Calculated properties

crystal, space group, system, method, remark, result
diamond cubic Si, -, "tin on a lattice site adjacent to interstitial nickel (Sn_Si–Ni_i), M_tot = 1 μ_B at q = +1, M_tot = 0 μ_B at q = 0", HISS + one-dimensional multiphonon theory with HSE06 coupling, "the pair isn't bound at some charges; such values missed their lab check badly, and real capture can be far faster", "hole-capture cross section of the 0 charge state at room temperature, direct multiphonon process 7.5e-17 cm²"
monoclinic InGaZnO4, No. 10, "silicon on the gallium site adjacent to interstitial fluorine (Si_Ga–F_i), ordered cation arrangement, net magnetization 1 μB (q = +1), 0 μB (q = 0), local-minimum rather than ground-state structure for q = 0", HSE06 + one-dimensional multiphonon theory, "the same atoms are lower as another defect; one vibration describes it poorly; from an extrapolated curve; such values missed their lab check badly, and real capture can be far faster", "hole-capture cross section of the 0 charge state at room temperature, direct multiphonon process 1.1e-15 cm²; hole-capture cross section of the 0 charge state at 150 K, direct multiphonon process 2.1e-16 cm²; hole-capture cross section of the 0 charge state at 450 K, direct multiphonon process 2.2e-15 cm²; nonradiative hole capture coefficient at room temperature, direct multiphonon emission, for a centre initially in charge state 0 8.6e-09 cm³/s; thermal activation energy of σ_p near 300 K, hole capture by the defect in charge state 0 0.05 eV"